[DFT-r2SCAN] Hf (P63/mmc), Pd migration by the vacancy mechanism, on Hf's site, paired with a vacancy of Hf: magnetic moment of Pd at the transition state = 0 μ_B, transition-state relaxation volume = -13.8 Å^3, shortest Pd–Hf separation in the transition-state geometry = 2.60 angstrom